Calculated properties

We ran r2SCAN+U+rVV10 on triclinic Tl$_{23}$Cu$_{8}$RuBr$_{48}$ (P$\bar{1}$) (remark: the magnetic order is undecided) and found that its largest atomic magnetic moment is 1.23 μB, its saturation magnetisation μ_0M_s is 0.01 T, its unsigned degree of spin polarisation at E$_{F}$ is 52 % and its E(lowest non-FM order) − E(FM) is 0.0 meV per magnetic atom. When Ni13Fe2O16 (C2/m) is calculated with hybrid DFT (HSE06), the largest atomic magnetic moment is 4.01 μB, the saturation magnetisation μ_0M_s is 0.32 T and the E(lowest non-FM order) − E(FM) is -103 meV per magnetic atom. When the (001) face of orthorhombic MgZnAlO$_{2}$(BO$_{3}$) (Pbam) is calculated with DFT (PBEsol), the surface energy per unit area is 1.1 J/m^2. We ran the study of a defect (r2SCAN+rVV10, against HSE06's band edges) on interstitial hydrogen (H$_{i}$) in rhombohedral ordered GaTe$_{0.5}$Se$_{0.5}$ (R3m) and found that its defect formation energy at mid-gap under the most favorable growth conditions is 1.47 eV.